First-principles data

crystal  symmetry  system  method  remark  result
EuAuZn2Ge  Fmm2  -  hybrid DFT (HSE06)  -  volume 21 Å³/atom
monoclinic strontium lutetium bismuth oxide Sr2LuBiO6  C2/m  neutral strontium self-interstitial, 30-atom supercell, referenced to the pure elements  DFT (r2SCAN)  doubtful  E_f 1.3 eV
Ba8Sr6Ir  R-3  -  DFT (PBEsol)  -  compression modulus 11 GPa
LaAg3Al  I4mm  -  hybrid DFT (HSE06)  -  average DOS within approximately ±0.2 eV of the Fermi level 0.632 states/eV per atom
rhombohedral chromium titanium zirconium nitride CrTi2ZrN4  R3m  -  HSEsol  -  highest spin moment of any atom 2.393 μ_B
Fe5Co3Pt2  P4/mmm  -  DFT (r2SCAN)  -  transverse elastic wave velocity in the polycrystal 2.984 km s⁻¹; Debye temperature from elastic wave velocities 427.7 K
GaAl5N6  P3m1  neutral N vacancy (site 4 of 6), 48-atom cell  DFT (PBEsol)  -  theoretical energy gap between occupied and unoccupied states 0.000 eV
MgV4GaC2  P-6m2  (11-20) surface, 7.3 Å film  DFT (PBEsol)  -  surface energy γ 2.8 J/m^2